Calculated properties

When intermetallic SrGa6 [P4/mmm] is calculated with HSE06 hybrid DFT, the electronic density of states near the Fermi level (within about 0.4 eV) is 0.260 states/eV per atom.
When a (110)-oriented surface of intermetallic Y4RuPt3 [P4/mmm] (slab thickness = 7.3 Å) is calculated with optPBE-vdW (remark: doubtful), the electronic density of states near the Fermi level (within about 0.2 eV) is 0.775 states/eV per atom.
When intermetallic NiAuIn4 [P4/mmm] is calculated with r2SCAN meta-GGA, the electronic density of states near the Fermi level (within about 0.4 eV) is 0.375 states/eV per atom.
We ran r2SCAN meta-GGA on intermetallic ZrNiIr [Imma] and found that its mean bond length at the Ir site for 6-fold coordination is 2.568 Å.
When VPd5Cu4 [P4/mmm] is calculated with r2SCAN meta-GGA, the cell length a is 3.027 Å, the length of lattice vector c is 14.70 Å, the density ρ is 10.32 g/cm3, the mean nearest-neighbour distance is 2.588 Å and the shortest interatomic distance d_min is 2.569 Å.
We ran DFT-LDA on a (110)-oriented surface of strontium zirconium oxide (Sr2Zr3O8) [C2/m] (slab thickness = 5.6 Å) and found that its ionization energy is 5.44 eV.
We ran DFT-LDA on the v(Yb)^{0} defect in cubic Laves phase YbPt2 (24-atom simulation cell, Yb-rich chemical potentials) and found that its defect formation enthalpy ΔHf is 3.20 eV.
When the Se(i)^{0} defect in lead cadmium selenide (PbCd5Se6) [R3] (24-atom host supercell, chemical potentials taken from the elemental phases) is calculated with DFT (PBEsol), the defect formation enthalpy ΔHf is 0.86 eV.
When Pd8Ag5Au [C2/m] is calculated with r2SCAN meta-GGA, the cell volume per atom is 15.9 Å3/atom.
When the (10-10) surface of BeZn2STe2 [P63mc] (10.4 Å film) is calculated with PBEsol+D3, the ionization energy is 5.08 eV.
We ran r2SCAN meta-GGA on magnesium cadmium zinc oxide (MgCdZn2O4) [Cmmm] and found that its cell length a is 6.217 Å, its cell parameter along the b axis is 8.736 Å and its length of lattice vector c is 3.080 Å.
We ran r2SCAN meta-GGA on a (100)-oriented surface of palladium telluride (PdTe5) [P2/m] (slab thickness = 5.1 Å) and found that its conduction band minimum below the vacuum level is 4.99 eV.
When yttrium copper aluminum germanide (Y2Cu4AlGe3) [P-4m2] is calculated with r2SCAN+SOC, the electronic density of states near the Fermi level (within about 0.4 eV) is 0.306 states/eV per atom.
We ran ωB97X on calcium molybdenum oxide (Ca2MoO5) [I4mm] and found that its photon energy at which the absorption coefficient reaches 10 μm⁻¹ is 9.828 eV, its reflectance at 589 nm is 6.167 %, its 589 nm refractive index is 1.661, its absorption index k at 589 nm is 0.000, its 193 nm refractive index is 1.779 and its absorption index k at 193 nm is 0.000.
When the v(Te)^{0} defect (site 2 of 4) in HfSnS2Te2 [P3m1] (cell size N_atoms = 36) is calculated with HISS, the electronic density of states near the Fermi level (within about 0.4 eV) is 0.288 states/eV per atom.
We ran HSE06 hybrid DFT on intermetallic Hf3Al2 [P4_2/mnm] and found that its calculated energy band gap is 0.00 eV.
When the v(Sn)^{0} defect (14-fold site) in intermetallic AuSn3 [C2] (32-atom simulation cell, Sn-rich chemical potentials) is calculated with r2SCAN meta-GGA (remark: doubtful: it includes the strain energy of another functional's geometry), the defect formation enthalpy ΔHf is -0.12 eV.
We ran r2SCAN meta-GGA on calcium vanadium oxide (CaV2O6) [C2/m] and found that its mean bond length at the V site for 5-fold coordination is 1.821 Å.
When a (100)-oriented surface of intermetallic BaCa [P4/nmm] (slab thickness = 9.3 Å) is calculated with r2SCAN+SOC, the vacuum work function is 2.48 eV.
When Al4Te5S [Cm] is calculated with OFR2, the harmonic average of the effective mass of holes over crystal directions is 0.414 m0.
We ran r2SCAN meta-GGA on Mn substituting for Nb (next to 6 Nb, 5 Si and 4 Ti) in Ti5Nb5Si6 [Amm2] (1 in 10) and found that its cell length a is 5.106 Å, its cell parameter along the b axis is 12.95 Å, its length of lattice vector c is 7.487 Å, its average nearest-neighbor distance at the 15-coordinate dopant site is 2.997 Å and its change in average atomic volume is -0.571 %.
When Sc6Si2Te3Se [P-1] is calculated with r2SCAN meta-GGA, the electronic density of states near the Fermi level (within about 0.4 eV) is 0.365 states/eV per atom.
When the Si(Pt) defect in A15 Nb3Pt [Pm-3n] (site fraction 1/8) is calculated with r2SCAN meta-GGA, the electronic density of states near the Fermi level (within about 0.4 eV) is 0.905 states/eV per atom.
We ran rev-vdW-DF2 on a sheet of SnTe2 [R-3m] (1 layer) and found that its electronic density of states near the Fermi level (within about 0.2 eV) is 0.558 states/eV per atom.